DFT results

When Ba(SH)2 (barium bisulfide) (space group P2_1/m) is calculated with hybrid DFT (HSE06), the theoretical minimum direct energy gap is 4.54 eV.